{"formula": "gaseous TeCl3", "case": "name: tellurium trichloride", "xc": "ωB97M-V//ωB97X-D3(BJ)", "electron affinity (adiabatic) [eV]": 3.80}
{"formula": "gas-phase reaction Ir(CH2CHCH2)(CO)3 → Ir(CH2CHCH2)(CO)2 + CO", "xc": "a collision-limit estimate on ωB97M(2)//PBE0-D3(BJ) with Lindemann falloff", "remark": "not checked against measurements", "log₁₀ kub (s⁻¹), upper bound at T = 300 °C and p(N₂) = 100 Pa": 6.4}
{"formula": "WSi₂", "sg": "I4/mmm, #139", "case": "vacancy-mediated migration of copper, occupying the Si lattice site, associated with a missing Si atom", "xc": "r²SCAN", "remark": "not checked against measurements; activation energies built on it missed their lab check", "migration barrier within the (001) plane [eV]": 0.65, "upper bound on the 3D migration barrier [eV]": 1.89, "highest transition-state energy among the impurity hops, referenced to the ground-state impurity–vacancy complex [eV]": 0.65}
{"formula": "V2AlC", "sg": "P63/mmc", "case": "Cu migration by the interstitial mechanism", "xc": "r²SCAN", "remark": "not checked against measurements", "migration barrier within the (001) plane [eV]": 0.75, "upper bound on the 3D migration barrier [eV]": 7.07, "solution energy at the highest saddle point, relative to bulk Cu [eV]": 2.84}
{"formula": "the reaction CCCC* → CCC* + C* on Ni/Si-terminated NiSi(111)", "xc": "harmonic transition-state theory on RPBE//rev-vdW-DF2", "remark": "the surface itself rearranges; the saddle has no imaginary mode on a rigid slab; the barrier may be too low, as DFT didn't follow the whole path; the barrier may be far too high, as the path may not begin at the reactant's lowest pose", "log10 of the reverse rate coefficient in s⁻¹ per surface site at 300 °C, for unit coverages of the reacting species": -2.4}
{"formula": "unsupported 7-cation-layer ZrO₂ (100) slab cleaved from the tetragonal P42/nmc phase", "case": "indexing cell: 3.6 × 3.6 × 5.2 Å, adsorbates: none", "xc": "LDA on r2SCAN+rVV10 geometries", "remark": "not checked against measurements", "γ_surf (mean of both faces) [J m-2]": 1.63, "energy with respect to the bulk monoclinic (P21/c) phase [meV per cation]": 597.1, "parent bulk phase energy with the monoclinic (P21/c) bulk set to zero [meV per cation]": 54.7, "magnitude of the vacuum potential step across the slab [eV]": 0.01}
{"formula": "single Au adatom on θ-TaN(0001), with a full layer of NH in the places of the next N", "xc": "transition-state theory on rev-vdW-DF2", "remark": "the same calculation in r2SCAN+rVV10 missed its lab check on barriers; an idealized termination; only a scale, as the barrier is under 3 kT", "Γ_hop per path in the easiest direction at 25 °C [s⁻¹]": 2.8e+11, "Γ_hop per path in the easiest direction at 100 °C [s⁻¹]": 3.2e+11, "Γ_hop per path in the easiest direction at 250 °C [s⁻¹]": 3.6e+11, "Γ_hop per path in the easiest direction at 400 °C [s⁻¹]": 3.9e+11}
{"formula": "O vacancy in amorphous In–Ga–Zn–O with a cation ratio In:Ga:Zn of 3:1:2", "case": "sample average", "xc": "HISS + transition-state theory with r2SCAN prefactors", "remark": "a learned potential made the glass; not checked against measurements", "activation energy of diffusion for the defect in the +2 charge state, 100–400 °C [eV]": 1.59}
{"formula": "bare TiN(100)", "case": "reaction [C4H9S]* + Ru(chd)(CO)3 → [C4H9S]Ru(chd)(CO)2* + CO (Ru(chd)(CO)3 = tricarbonyl(1,3-cyclohexadiene)ruthenium) at a full inhibitor layer of butanethiol (bound by BuSH → C4H9S* + ½ H2; 5.6 per nm²), less one molecule per cell,, 1.78 nm² cell, gas at 10 Pa", "xc": "transition-state theory on rev-vdW-DF2//r2SCAN+rVV10", "remark": "not checked against measurements; a higher saddle may lie on the way; an unconfirmed saddle; the reference layer relaxed to a lower form; with estimated vibrations", "log10 k_fwd (k_fwd in s⁻¹, adsorbed reactant) at 250 °C": -16.0}
{"formula": "wurtzite-structure AlN containing 4.17 at.% strontium and 4.17 at.% silicon relative to total cations", "case": "0 GPa, Al₄₄Sr₂Si₂N₄₈ quasirandom supercell, single configuration", "xc": "r2SCAN+rVV10", "mean Born effective charge of aluminum at right angles to the c axis [e]": 2.55, "mean Z*∥(Al), parallel to c [e]": 2.70, "mean Born effective charge of strontium at right angles to the c axis [e]": 2.32, "mean Z*∥(Sr), parallel to c [e]": 2.32, "mean Born effective charge of silicon at right angles to the c axis [e]": 3.08, "mean Z*∥(Si), parallel to c [e]": 3.22}
{"formula": "pristine rhodium (111) substrate", "case": "Cl atom (bonded to Al) of intact adsorbed AlMeCl2, adsorbate coverage of 1.01 per nm²", "xc": "RPBE ΔSCF on r2SCAN+rVV10 geometries", "remark": "not checked against measurements", "core-level Cl 2p3/2 binding-energy shift (relative to Cl bonded to Al in gaseous AlMeCl2, after adding the adsorbate-free surface's work function) [eV]": -2.49}
{"formula": "a-InGaZnO₄ (low density, 5.53 g/cc)", "case": "O atom (of a hydroxyl; neighbours Zn at 1.97 Å (which has 4 O), Ga at 2.21 Å (5 O), In at 2.25 Å (6 O); H at 0.968 Å; 0.97 Å from the defect) at interstitial H (charge +1; as a hydroxyl; nearest metals Zn at 2.5 Å, Ga at 2.7 Å, In at 2.8 Å, Zn at 2.9 Å and Zn at 3.0 Å)", "xc": "LAK ΔSCF on r2SCAN geometries", "remark": "a learned potential made the glass; without the cell's charged background, about 0.2 eV higher per unit of positive charge", "EB(O 1s) − ⟨EB(O 1s, defect-free film)⟩ [eV]": 2.17}
{"formula": "fourth transition state in the aqueous cleavage of the Si-O bond of Si(OH)3-OSiH3 (a cluster model of SiO2) by HF with acetic acid", "case": "3 further explicit waters, etchant at 1 mol/L, its parts already together, associative path; at this point: Si-O breaks", "xc": "ωB97M-V/SMD//B3LYP-D4", "Wiberg bond order between the central Si and the leaving O": 0.19, "IAO partial charge of the central Si [e]": 1.96, "net atomic charge of the leaving O from IAO population analysis [e]": -0.87}
{"formula": "amorphous TeO₂ with one added Cu atom", "case": "charge state +1, EF at midgap, averaged over the lowest-energy site of each cell", "xc": "HSE06 on r2SCAN geometries", "remark": "not checked against measurements; a learned potential made the glass", "solution energy relative to a free Cu atom [eV]": -2.84}
{"formula": "wurtzite ZnO", "sg": "P6₃mc, #186", "case": "nitrogen at the oxygen position complexed with interstitial lithium, defect charge of 0", "xc": "r²SCAN", "avg. Bader charge (3 Zn sites, 2.0 Å from defect center) [e]": 1.18, "avg. Bader charge (2 O sites, 2.4 Å from defect center) [e]": -1.32, "avg. Bader charge (2 O sites, 2.8 Å from defect center) [e]": -1.28, "net Bader charge of one zinc atom located 2.9 Å from the centre of the defect [e]": 1.21, "avg. Bader charge (3 Zn sites, 3.1 Å from defect center) [e]": 1.24, "net Bader charge of one oxygen atom located 3.4 Å from the centre of the defect [e]": -1.27}
{"formula": "gas-phase ligand exchange MoO2(acac)2 + AlH3 → MoH(O)2(acac) + AlH2(acac)", "case": "acac: acetylacetonate", "xc": "PBE0-D3(BJ)//ωB97X-D3(BJ)", "remark": "not checked against measurements", "298 K activation enthalpy for the singlet channel measured from the separated-reactant asymptote [kJ/mol]": -69.5}